Ru2Al3 (space group I4/mmm), Pt diffusion by exchange with a vacancy, initial Pt substitution on the Al sublattice with an Al vacancy, most stable pair places Pt on a Ru site, chemical-potential bounds set by the pure elements or zero vacancy formation energy, no other compounds considered by RPBE on r2SCAN geometries (remark: the same calculation in r2SCAN missed its lab check; an upper bound; diffusion in real samples may be far faster) → activation energy of diffusion with equilibrium vacancies (Ru-rich) 2.43 eV, activation energy of diffusion with equilibrium vacancies (Al-rich) 3.55 eV
SiCl_ads → Cl_ads + Si_ads on the (100) surface of rhodium by harmonic transition-state theory on rev-vdW-DF2 (remark: this method missed its lab check on barriers) → log10 of the forward rate constant in s⁻¹ (200 °C) 4.5, log10 of the forward rate constant in s⁻¹ (300 °C) 5.9, log10 of the forward rate constant in s⁻¹ (400 °C) 6.9, log10 of the backward rate constant in s⁻¹ (300 °C, per site at unit coverages) 4.0